At the r2SCAN-D4//PBE0-D3(BJ) level, the gas-phase reaction GeH2I2 → GeH2I + I shows a bond dissociation enthalpy, ΔH_298 of 253.1 kJ/mol. According to PBE0-D3(BJ), the gas-phase reaction WCl4(NMe2)2 → WCl3(NMe2)2 + Cl has a bond dissociation enthalpy, ΔH_298 of 246.7 kJ/mol and a reaction entropy ΔS_r (298 K, 1 bar) of 137 J/(mol K). According to PBE0-D3(BJ), the gas-phase reaction InH2Me → InHMe + H (remark: not checked against measurements) has a bond dissociation enthalpy, ΔH_298 of 286.6 kJ/mol and a reaction entropy ΔS_r (298 K, 1 bar) of 116 J/(mol K). At the PBE0-D3(BJ) level, the gas-phase reaction Ag(hfac)(SMe2) → Ag(hfac) + Me2S (hfac: hexafluoroacetylacetonato) (remark: not checked against measurements) shows a bond dissociation enthalpy, ΔH_298 of 121.8 kJ/mol and a reaction entropy ΔS_r (298 K, 1 bar) of 158 J/(mol K). According to r2SCAN-D4//PBE0-D3(BJ), the gas-phase reaction BMe2I → BMeI + Me (remark: not checked against measurements) has a bond dissociation enthalpy, ΔH_298 of 400.9 kJ/mol. According to PBE0-D3(BJ), the gas-phase reaction La(NEtMe)3 → La(NEtMe)2 + NEtMe (remark: not checked against measurements) has a bond dissociation enthalpy, ΔH_298 of 319.1 kJ/mol and a reaction entropy ΔS_r (298 K, 1 bar) of 200 J/(mol K). At the r2SCAN-D4//PBE0-D3(BJ) level, the gas-phase reaction NbCl4(OiPr) → NbCl4 + OiPr (remark: not checked against measurements) shows a bond dissociation enthalpy, ΔH_298 of 332.2 kJ/mol. According to ωB97M(2)//PBE0-D3(BJ), the gas-phase reaction MgMeCl → MgCl + Me (remark: not checked against measurements) has a bond dissociation enthalpy, ΔH_298 of 262.5 kJ/mol. According to PBE0-D3(BJ), the gas-phase reaction MgCp(OSiMe3) → MgCp + OSiMe3 (remark: not checked against measurements) has a bond dissociation enthalpy, ΔH_298 of 458.5 kJ/mol and a reaction entropy ΔS_r (298 K, 1 bar) of 177 J/(mol K). At the r2SCAN-D4//PBE0-D3(BJ) level, the gas-phase reaction Hf(iPr)Cl3 → HfCl3 + iPr (remark: not checked against measurements) shows a bond dissociation enthalpy, ΔH_298 of 264.8 kJ/mol. According to CCSD(T)//PBE0-D3(BJ), the gas-phase reaction P(CF3)Cl2 → PCl2 + CF3 has a bond dissociation enthalpy, ΔH_298 of 266.2 kJ/mol. According to CCSD(T)//PBE0-D3(BJ), the gas-phase reaction InCl3(OH2) → InCl3 + H2O has a bond dissociation enthalpy, ΔH_298 of 76.6 kJ/mol. According to ωB97M(2)//PBE0-D3(BJ), the gas-phase reaction VF → V + F (remark: a ground state's spin is unsure) has a bond dissociation enthalpy, ΔH_298 of 539.5 kJ/mol. According to ωB97M-V//PBE0-D3(BJ), the gas-phase reaction YCp3(PH3) → YCp3 + PH3 (remark: not checked against measurements) has a bond dissociation enthalpy, ΔH_298 of 46.0 kJ/mol, a Gibbs free energy of reaction at 298 K and 1 bar of 3 kJ/mol, a Gibbs free energy of reaction at 500 K and 1 bar of -27 kJ/mol and a Gibbs free energy of reaction at 700 K and 1 bar of -56 kJ/mol. According to CCSD(T)//PBE0-D3(BJ), the gas-phase reaction ZrCl3(StBu) → ZrCl3 + StBu (remark: not checked against measurements) has a bond dissociation enthalpy, ΔH_298 of 353.1 kJ/mol. According to ωB97M(2)//PBE0-D3(BJ), the gas-phase reaction Zr(NMe2)3(O2CH) → Zr(NMe2)3 + O2CH (remark: not checked against measurements; the functionals disagree widely) has a bond dissociation enthalpy, ΔH_298 of 555.0 kJ/mol. At the ωB97M(2)//PBE0-D3(BJ) level, the gas-phase reaction Be(OMe)2 → Be(OMe) + OMe (remark: not checked against measurements) shows a bond dissociation enthalpy, ΔH_298 of 498.6 kJ/mol. According to CCSD(T)//PBE0-D3(BJ), the gas-phase reaction GaH2(OSiMe3) → GaH2 + OSiMe3 (remark: not checked against measurements) has a bond dissociation enthalpy, ΔH_298 of 476.7 kJ/mol. According to PBE0-D3(BJ), the gas-phase reaction SeCl(OiPr) → SeCl + OiPr (remark: not checked against measurements) has a bond dissociation enthalpy, ΔH_298 of 226.4 kJ/mol and a reaction entropy ΔS_r (298 K, 1 bar) of 162 J/(mol K). According to r2SCAN-D4//PBE0-D3(BJ), the gas-phase reaction InCl2(NHtBu) → InCl2 + NHtBu (remark: not checked against measurements) has a bond dissociation enthalpy, ΔH_298 of 240.8 kJ/mol. According to r2SCAN-D4//PBE0-D3(BJ), the gas-phase reaction ZrF(OH)3 → Zr(OH)3 + F (remark: not checked against measurements) has a bond dissociation enthalpy, ΔH_298 of 643.9 kJ/mol. According to r2SCAN-D4//PBE0-D3(BJ), the gas-phase reaction AsMe2Cl → AsMe2 + Cl has a bond dissociation enthalpy, ΔH_298 of 336.0 kJ/mol. At the PBE0-D3(BJ) level, the gas-phase reaction In(iBu)Cl2 → InCl2 + iBu (remark: not checked against measurements) shows a bond dissociation enthalpy, ΔH_298 of 245.1 kJ/mol and a reaction entropy ΔS_r (298 K, 1 bar) of 190 J/(mol K). According to PBE0-D3(BJ), the gas-phase reaction GeF3 → GeF2 + F has a bond dissociation enthalpy, ΔH_298 of 280.7 kJ/mol and a reaction entropy ΔS_r (298 K, 1 bar) of 130 J/(mol K).